Simulation summary

According to PET-OMAD-S (machine-learned potential), Cs2K2Cu3Ag (Pmm2) has a formation energy per atom of 0.35 eV/atom.